Simulation summary

## ordered Sr0.5Ba0.5O2 (C2/m)
DFT-LDA results
calculated electronic band gap: 2.28 eV

## orthorhombic LaTaO4, -3% uniaxial strain parallel to [100]
HSE06 hybrid DFT results
calculated electronic band gap: 5.22 eV